First-principles data

demartinite (F₆K₂Si) (space group P6₃mc) by HSE06 → net magnetization 0.0 μB per atom